Calculated properties

DFT (r2SCAN) run on In3Al2P3Sb2 (space group Cm, #8), neutral antisite P on the Al sublattice (next to 4 Sb), 30-atom supercell, referenced to the pure elements finished: formation energy = 2.17 eV
DFT (r2SCAN) run on KNaMg2P2 (space group P4mm, #99), neutral P-site vacancy (site 2 of 2), 24-atom supercell, referenced to the pure elements finished: formation energy = 4.13 eV
MACE-MPA-0 (machine-learned potential) run on Y3SeS2 (space group P-3m1), neutral Y vacancy (next to 3 S and 3 Se), 24-atom cell, from the pure elements finished: formation energy = 0.88 eV
DFT (r2SCAN) run on Na2CdSnCl6 (space group R3, #146), neutral antisite Cd on the Na sublattice (site 2 of 2), 30-atom supercell, referenced to the pure elements finished: formation energy = 3.36 eV
optB88-vdW run on InAlP2 (space group Aem2), neutral Al interstitial, 32-atom cell, from the pure elements (remark: doubtful: it includes the strain energy of another functional's geometry) finished: formation energy = 3.56 eV
rVV10 run on Y2Ni4SnGe3 (space group P-4m2), neutral Ge-on-Ni antisite (site 2 of 3), 30-atom cell, from the pure elements (remark: doubtful: it includes the strain energy of another functional's geometry) finished: formation energy = 1.36 eV
DFT (PBEsol) run on CdHg3ZnTe5 (space group Cm, #8), neutral Hg-site vacancy (site 1 of 3), 30-atom supercell, referenced to the pure elements (remark: doubtful) finished: formation energy = 1.42 eV
rSCAN run on Sc6InN7 (space group R-3, #148), neutral N-site vacancy (next to 1 In and 5 Sc), 28-atom supercell, referenced to the pure elements (remark: doubtful: it includes the strain energy of another functional's geometry) finished: formation energy = 3.38 eV
DFT (r2SCAN) run on TiPt3Si3Ge (space group Pm), neutral Si vacancy (next to 5 Pt, 2 Si and 1 Ti), 32-atom cell, from the pure elements finished: formation energy = 0.62 eV
r²SCAN+SOC run on Zr8CN7 (space group P4/mmm, #123), neutral N-site vacancy (site 2 of 4), 32-atom supercell, referenced to the pure elements (remark: doubtful: it includes the strain energy of another functional's geometry) finished: formation energy = 3.75 eV
DFT (PBEsol) run on BaCaMgAu2 (space group I-4m2, #119), neutral Ca-site vacancy, 25-atom supercell, referenced to the pure elements finished: formation energy = 1.22 eV
DFT (r2SCAN) run on Ba2AgAuSb2 (space group P-6m2), neutral Ag-on-Ba antisite, 24-atom cell, from the pure elements finished: formation energy = 4.03 eV
vdW-DF2 run on La2Cu3Ga (space group Fmmm, #69), neutral antisite La on the Ga sublattice, 36-atom supercell, referenced to the pure elements (remark: doubtful: it includes the strain energy of another functional's geometry) finished: formation energy = 2.78 eV
SevenNet-0 (machine-learned potential) run on Sr2Ti2O5 (space group P4/mmm, #123), neutral Ti-site vacancy, 36-atom supercell, referenced to the pure elements finished: formation energy = 1.60 eV
PET-OMat-S (machine-learned potential) run on Ca2HfPt4Ga3 (space group P-4m2), neutral Hf-on-Pt antisite (site 2 of 3), 30-atom cell, from the pure elements finished: formation energy = 1.38 eV
DFT (PBEsol) run on Hf5Al11 (space group P4mm), neutral Al vacancy (site 4 of 7), 32-atom cell, Hf-rich finished: formation energy = 1.32 eV
SevenNet-l3i5 (machine-learned potential) run on Ge6SSe4Te (space group P3m1), neutral S-on-Se antisite (site 4 of 4), 36-atom cell, from the pure elements finished: formation energy = 0.01 eV
hybrid DFT (HSE06) run on Ag4InBi (space group F-43m, #216), neutral antisite In on the Bi sublattice, 24-atom supercell, referenced to the pure elements (remark: doubtful: it includes the strain energy of another functional's geometry) finished: formation energy = -0.03 eV
DFT-LDA run on PtNb2S4Se2 (space group C2/m), neutral S vacancy (next to 3 Nb), 27-atom cell, from the pure elements (remark: doubtful: it includes the strain energy of another functional's geometry) finished: formation energy = 2.48 eV
PBEsol+D3 run on BaSi (space group Pnma, #62), neutral Ba-site vacancy, 32-atom supercell, Si-rich conditions (remark: doubtful: it includes the strain energy of another functional's geometry) finished: formation energy = 1.48 eV
MACE-MPA-0 (machine-learned potential) run on LiCNS (space group Pnma, #62), neutral antisite C on the S sublattice, 32-atom supercell, referenced to the pure elements (remark: doubtful: it relaxed to a cell whose proportions differ from the given one's by over 8%) finished: formation energy = 3.75 eV
DFT (r2SCAN) run on La2Pd4BiSb3 (space group P-4m2, #115), neutral Sb self-interstitial, 30-atom supercell, referenced to the pure elements finished: formation energy = 1.96 eV
r²SCAN+rVV10 run on CsSc3Cu2Te6 (space group C2/m), neutral Sc vacancy (7-fold site), 36-atom cell, from the pure elements (remark: doubtful: it includes the strain energy of another functional's geometry) finished: formation energy = 4.80 eV
DFT (PBEsol) run on WGeSi (space group I4mm, #107), neutral W-site vacancy (next to 5 Ge and 5 Si), 36-atom supercell, referenced to the pure elements (remark: doubtful: it relaxed to a cell whose proportions differ from the given one's by over 8%) finished: formation energy = 2.61 eV
DFT (r2SCAN) run on In3Ga3As4Sb2 (space group Pm, #6), neutral antisite Ga on the Sb sublattice (next to 1 Ga and 3 In), 24-atom supercell, referenced to the pure elements (remark: doubtful) finished: formation energy = 1.01 eV
PET-OMAD-S (machine-learned potential) run on MgSc2TaN4 (space group P2/m, #10), neutral Sc-site vacancy (site 2 of 2), 32-atom supercell, referenced to the pure elements finished: formation energy = 5.69 eV
r²SCAN+SOC run on Ti2CuSn (space group P4/mmm, #123), neutral antisite Sn on the Ti sublattice, 32-atom supercell, referenced to the pure elements finished: formation energy = 0.96 eV
r²SCAN+SOC run on Ba2GeTe2F2 (space group P-4m2), neutral F vacancy (site 1 of 2), 28-atom cell, from the pure elements finished: formation energy = 6.47 eV
r²SCAN+SOC run on TaTi2C2Si (space group P-3m1, #164), neutral antisite Ti on the Si sublattice, 48-atom supercell, referenced to the pure elements (remark: doubtful: it includes the strain energy of another functional's geometry) finished: formation energy = 1.39 eV
DFT (PBEsol) run on Ca2YAl9 (space group R-3m, #166), neutral Al-site vacancy (site 3 of 3), 48-atom supercell, referenced to the pure elements (remark: doubtful) finished: formation energy = 1.06 eV
PET-MAD-S 1.6 (machine-learned potential) run on MgPd2Ga (space group P63/mmc, #194), neutral Mg-site vacancy, 32-atom supercell, referenced to the pure elements finished: formation energy = 2.56 eV
MACE-MPA-0+D3(BJ) (machine-learned potential) run on SbSeCl (space group P21/m, #11), neutral Se-site vacancy, 24-atom supercell, referenced to the pure elements finished: formation energy = 1.44 eV